DFT results

Compound, Theory, "Ti–O distance in the transition state, breaking bond [Å]", "abs(ν_imag) at the TS, rigid slab [1/cm]", net charge on the adsorbate at the saddle point (Bader partitioning) [e], ZPVE correction to the forward barrier height [eV]
reaction TiO(CH3CH(CH3)O)* → Ti(CH3CH(CH3)O)* + O* on N/Ti-terminated TiN(100), rev-vdW-DF2, 4.22, 22, -0.38, -0.02